{"formula": "Ge2SbGaTe5", "sg": "P3m1", "case": "+1.5% biaxial strain in the (0001) plane", "xc": "LDA", "E_strain [meV atom⁻¹]": 2.478, "avg. in-plane stress (+ = tension) [GPa]": 1.029}
{"formula": "TiNbCo4Al2", "sg": "P-4m2", "case": "-0.5% biaxial strain in the (001) plane", "xc": "PBE", "E_strain [meV atom⁻¹]": 0.625, "avg. in-plane stress (+ = tension) [GPa]": -1.376}
{"formula": "Pb2ZrTiO6", "sg": "P4mm", "case": "-0.5% uniaxial strain along [110]", "xc": "PBE", "E_strain [meV atom⁻¹]": 0.059, "applied uniaxial stress (σ > 0 for tension) [GPa]": -0.461}
{"formula": "Fe3Pt2Ni3", "sg": "P4mm", "case": "-1.5% uniaxial strain along [110]", "xc": "EAM (force field)", "E_strain [meV atom⁻¹]": 0.997, "applied uniaxial stress (σ > 0 for tension) [GPa]": -1.961}
{"formula": "MoSeTe", "sg": "P-6m2", "case": "+2% biaxial strain in the (0001) plane, other dimensions held", "xc": "LDA", "E_strain [meV atom⁻¹]": 9.937, "avg. in-plane stress (+ = tension) [GPa]": 3.836}
{"formula": "Ti2GeO6", "sg": "C222", "case": "-1.2% uniaxial strain along [100]", "xc": "PBEsol", "E_strain [meV atom⁻¹]": 0.491, "applied uniaxial stress (σ > 0 for tension) [GPa]": -0.607}
{"formula": "AgLaNCl", "sg": "R3m", "case": "+3% biaxial strain in the (0001) plane", "xc": "SevenNet-l3i5 (machine-learned potential)", "E_strain [meV atom⁻¹]": 16.04, "avg. in-plane stress (+ = tension) [GPa]": 4.085}
{"formula": "ordered W0.5Mo0.5S2", "sg": "P-6m2", "case": "+2% biaxial strain in the (0001) plane", "xc": "GFN1-xTB (tight binding)", "remark": "doubtful: it relaxed to a cell whose proportions differ from the given one's by over 8%", "E_strain [meV atom⁻¹]": 8.914, "avg. in-plane stress (+ = tension) [GPa]": 3.988}
{"formula": "NiAs-type MoN", "case": "-1.6% biaxial strain in the (11-20) plane", "xc": "SevenNet-l3i5 (machine-learned potential)", "E_strain [meV atom⁻¹]": 9.471, "avg. in-plane stress (+ = tension) [GPa]": -9.198}
{"formula": "KSc2AgO4", "sg": "C2/m", "case": "+3% uniaxial strain along [100], other dimensions held", "xc": "PBEsol", "E_strain [meV atom⁻¹]": 4.250, "applied uniaxial stress (σ > 0 for tension) [GPa]": 3.575}
{"formula": "gray antimony (Sb)", "case": "+4.5% shear strain between [0001] and [1-100]", "xc": "r2SCAN", "E_strain [meV atom⁻¹]": 5.745, "shear component of the stress tensor [GPa]": 1.270}
{"formula": "wurtzite ZnS", "sg": "P63mc", "case": "+3.6% shear strain between [11-20] and [1-100]", "xc": "Stillinger-Weber (force field)", "E_strain [meV atom⁻¹]": 1.892, "shear component of the stress tensor [GPa]": 0.914}
{"formula": "VP2O7", "sg": "P21/c", "case": "-0.8% biaxial strain in the (001) plane", "xc": "PET-OMat-S (machine-learned potential)", "E_strain [meV atom⁻¹]": 0.619, "avg. in-plane stress (+ = tension) [GPa]": -0.811}
{"formula": "ordered BeI1.25Br0.75", "sg": "P1", "case": "-1% biaxial strain in the (001) plane", "xc": "PBE+D3(BJ)", "E_strain [meV atom⁻¹]": 0.423, "avg. in-plane stress (+ = tension) [GPa]": -0.182}
{"formula": "TlInP2", "sg": "R3m", "case": "-1% biaxial strain in the (11-20) plane", "xc": "PBE", "E_strain [meV atom⁻¹]": 1.815, "avg. in-plane stress (+ = tension) [GPa]": -1.077}
{"formula": "ordered In0.5Al0.5Sb", "sg": "P3m1", "case": "+0.75% uniaxial strain along [11-20]", "xc": "PBEsol", "E_strain [meV atom⁻¹]": 0.365, "applied uniaxial stress (σ > 0 for tension) [GPa]": 0.493}